Simulation summary

orthorhombic ordered In0.4Al0.4Ga0.2P0.8As0.2 [Imm2, No. 44] by DFT (PBEsol) -> volume 22.7 Å³ per atom